First-principles data

wurtzite gallium nitride, P-for-N substitution neighboring a P-for-N substitution, charge +2, atom: Ga with 2 N at 1.85 Å, 2 P at 2.26 Å and 1 Ga at 2.71 Å, 2.3 Å from the defect
functional: r2SCAN meta-GGA
Ga Bader charge q (ground state): 1.31 e
Ga Bader charge variation ΔQ with respect to the perfect lattice: -0.30 e

β-gallium oxide, Na-for-Ga substitution, charge -2, on the Ga site with 6 O at 1.94 to 2.07 Å
functional: r2SCAN meta-GGA
average partial charge from Bader analysis of 2 gallium atoms 3.3 Å away from the defect center: 1.89 e
O Bader charge (one atom, 3.4 Å from the defect center): -1.30 e
Ga Bader charge (one atom, 3.4 Å from the defect center): 1.90 e

zinc-blende gallium arsenide, interstitial As, charge +1, atom: Ga with 4 As at 2.45 to 2.51 Å, 4.2 Å from the defect
functional: r2SCAN meta-GGA
Ga Bader charge q (ground state): 0.65 e
Ga Bader charge variation ΔQ with respect to the perfect lattice: -0.02 e

IGZO [P2/m], interstitial Ga, Ga and Zn ordered in rows, charge +3
functional: r2SCAN meta-GGA
remark: metastable, as the same atoms form a lower defect
Ga Bader charge (one atom, 1.3 Å from the defect center): 1.92 e
Zn Bader charge (one atom, 1.3 Å from the defect center): 1.22 e
average partial charge from Bader analysis of 2 oxygen atoms 1.5 Å away from the defect center: -1.29 e
O Bader charge (one atom, 2.1 Å from the defect center): -1.30 e
O Bader charge (one atom, 2.7 Å from the defect center): -1.31 e
Ga Bader charge (one atom, 2.8 Å from the defect center): 1.93 e

isolated Ga atom on defective free-standing ML 1H-WS2 (one V_S, upper S sublayer), where it lands from above
functional: r²SCAN+rVV10
Bader charge on the Ga atom: 0.41 e
Hirshfeld spin moment of Ga: 0.06 μ_B
total spin magnetic moment: 1 μ_B
nearest-neighbour Ga–W distance: 3.17 Å

Ga adatom on freestanding 1H-MoS2 (monolayer) with one Mo atom substituted by Nb, where it lands
functional: r²SCAN+rVV10
Bader charge on the Ga atom: 0.67 e
Hirshfeld spin moment of Ga: 0.00 μ_B
total spin magnetic moment: 0 μ_B
nearest-neighbour Ga–S distance: 2.64 Å
nearest-neighbour Ga–Nb distance: 3.39 Å

silicon carbide [F-43m], substitutional Ga solute on the Si site at a coherent (111) twin boundary, a rotation twin, charge -1
functional: r2SCAN meta-GGA
Q_Bader(Ga), site nearest the fault plane: 1.31 e
nearest-neighbor distance of Ga on the site nearest the fault plane: 1.997 Å
Bader charge of Ga far from the fault: 1.31 e
nearest-neighbor distance of Ga far from the fault: 1.996 Å